Computed values

| crystal | symmetry | system | method | remark | result | observed |
|---|---|---|---|---|---|---|
| LiGaSnSe₄ | #39 | - | DFT-PBEsol | - | E_form -0.58 eV per atom | - |
| Hf2B3C | Imm2 | -3% uniaxial strain along [010] | DFT-PBEsol | - | mean atomic volume 9.3 Å3/atom | - |
| N | #71 | under 1.5 GPa | vdW-DF-cx | doubtful | hole conductivity effective mass (directional harmonic mean) 3.958 m0 | - |
| 211 MAX phase Nb₂AlC | - | - | DFT-HSE06 | - | calculated electronic band gap 0.00 eV | band gap 0 eV (MAX phase, a metal, no gap) |
| Pb₃WO₆ | #225 | under 3 GPa | HSE03 | - | calculated electronic band gap 0.77 eV | - |
| TiAg6Al6 | Immm | - | PET-OMat-S (machine-learned potential) | without LO-TO splitting | highest phonon wavenumber at q = 0 (without LO–TO splitting) 312 cm⁻¹ | - |
| MnIrCoPb | F-43m | - | DFT-PBEsol | without LO-TO splitting | highest phonon wavenumber at q = 0 (without LO–TO splitting) 196 cm⁻¹ | - |
| tetragonal Bi₄Ti₃O₁₂ | - | under 7.5 GPa | TASK | - | onset of the high-absorption region (α ≥ 10/μm) 4.303 eV; 589 nm reflectivity 18.78 %; n(589 nm) 2.530; k (589 nm) 0.000; n(193 nm) 2.633; k (193 nm) 1.415 | Bi4Ti3O12 (phase not stated) at ambient pressure: refractive index 2.6725 (at 589 nm) |